Computed values

According to HSE, an interstitial Ta atom (Ta_{i}) in monoclinic hafnium dioxide (charge 0, spin 1/2, about C1 symmetry, nucleus: Hf with 7 O at 2.12 to 2.26 Å and 1 Ta at 2.64 Å, 2.64 Å from the atom with the most spin) (remark: hardly checked against measurements for such a metal; the orbital term is left out, and may be large; the isotropic part lacks core polarization) has a ¹⁷⁷Hf A-tensor eigenvalue of smallest magnitude of 64.3 MHz, a ¹⁷⁷Hf A-tensor eigenvalue of intermediate magnitude of 69.5 MHz and a largest-magnitude principal value of the ¹⁷⁷Hf hyperfine tensor of 101 MHz.

At the transition-state theory on PBE0-D3(BJ) on r2SCAN+rVV10 geometries level, one H2O molecule in amorphous HfSiO4 (remark: not checked against measurements; a learned potential made the glass; for the intact gas, which may also react with the glass; uncertain by an order of magnitude or more; a real film may be far more permeable; in some cells a lower path may be missing, or the barrier is only a lower bound for its path, or the gas only turns or shifts at the saddle, or one of the path's saddles is unconfirmed, so the barrier may be too low) shows a log₁₀[P/(mol m⁻¹ s⁻¹ Pa⁻¹)] for the dilute gas at 200 °C, 5-cell median of -20.8, a log₁₀[P/(mol m⁻¹ s⁻¹ Pa⁻¹)] for the dilute gas at 400 °C, 5-cell median of -19.3 and a log₁₀[P/(mol m⁻¹ s⁻¹ Pa⁻¹)] for the dilute gas at 900 °C, 5-cell median of -17.7.

According to transition-state theory on optB88-vdW//r2SCAN+rVV10, phenol adsorbed on bare copper(111) (0.88 nm² cell, gas at 10 Pa) (remark: not checked against measurements) has a log10 of the equilibrium site occupancy (fraction of sites) by the intact molecule at 250 °C, neglecting reactions of -5.6.

At the transition-state theory on HSE06-D3(BJ)//r2SCAN+rVV10 level, the reaction O-[C3H9Si]* + HfCp2Cl2 → O-Hf(C5H5)2Cl* + [C3H9Si]Cl (HfCp2Cl2 = dichlorobis(cyclopentadienyl)hafnium) at a full inhibitor layer of (dimethylamino)trimethylsilane (bound by SiMe3(NMe2) + H* → SiC3H9* + C2H7N; 2.8 per nm²), less one molecule per cell, on a-SiO2 (4.1 OH/nm²) (1.45 nm² cell, gas at 10 Pa) (remark: not checked against measurements; a higher saddle may lie on the way; one patch of a glass that a learned potential made; the slab has a lower form; with estimated vibrations) shows a base-10 logarithm of the per-site net rate in s⁻¹ at 150 °C, assuming no competing reactions of -30.6, a base-10 logarithm of the per-site net rate in s⁻¹ at 250 °C, assuming no competing reactions of -25.1 and a base-10 logarithm of the per-site net rate in s⁻¹ at 350 °C, assuming no competing reactions of -21.4.

According to HSE, a complex of an interstitial H atom and C incorporated on the O sublattice (H_{i}–C_{O}) in baddeleyite (zirconium oxide) (charge 0, spin 1/2, on the O site with 3 Zr at a mean 2.09 Å, about C1 symmetry, nucleus: O with 4 Zr at 2.17 to 2.31 Å, 2.91 Å from the atom with the most spin) (remark: this charge is never the stable one) has a principal component of A(¹⁷O) with the smallest absolute value of -6.17 MHz, an intermediate-magnitude principal value of the ¹⁷O hyperfine tensor of -6.26 MHz, a ¹⁷O principal hyperfine coupling constant (largest in magnitude) of -15.6 MHz and a core spin-polarisation contribution to A_iso(¹⁷O) of 2.29 MHz.

According to r2SCAN ΔSCF, a vacant O site (Va_{O}) in corundum (aluminium oxide) (charge 0, atom: Al with 5 O at 1.87 to 2.05 Å, 1.8 Å from the defect) (remark: such values missed their lab check, which had only other elements) has a binding-energy shift of the Al 2p photoemission peak from its position in the defect-free material of -0.54 eV, an initial-state contribution to the Al 2p core-level shift relative to the perfect crystal of 0.03 eV and a final-state term of the Al 2p CLS (referenced to the defect-free bulk) of -0.57 eV.

At the DD-r2SCAN + one-dimensional multiphonon theory with HSE06 coupling level, Pt on Ge's site in diamond-cubic Ge in Fd-3m (net spin 1 μB at charge -1 and 0 μB at charge -2) (remark: the spin is unsure; the carrier changes its orbital on the way; from an extrapolated curve; other routes probably dominate; such values missed their lab check badly, and real capture can be far faster) shows a direct nonradiative multiphonon hole capture cross section at room temperature, initial charge state -2 of 1.3e-21 cm².

At the LAK on r2SCAN geometries level, an O atom (bonded to 4 In; 2.63 Å from the defect) at an O vacancy holding one H (charge +1; as H on metal; the missing O was bonded to 3 In and 1 Zn; nearest metals In at 1.9 Å, In at 2.2 Å, In at 2.3 Å, Ga at 3.5 Å and Zn at 3.5 Å) in amorphous In-Ga-Zn oxide (In:Ga:Zn = 2:1:1) (remark: such values missed their lab check; a learned potential made the glass; includes a lasting rearrangement of the glass) shows a ¹⁷O NMR quadrupolar coupling parameter C_Q of 3.80 MHz.